* ZnCdSn₂Sb₄ (I4̄): sX-LDA mixing enthalpy with respect to I4̄2d ZnSnSb₂ and I4̄2d CdSnSb₂ 4.181 meV per atom